formula	case	method	remark	lowest segregation energy relative to the same kind of site in bulk NiAl (negative if bound) [eV]
P substituting for Al at the Σ5 (210)[001] symmetric tilt grain boundary in CsCl-type NiAl	1.36 solute atoms per nm²	RPBE	not checked against measurements	-0.95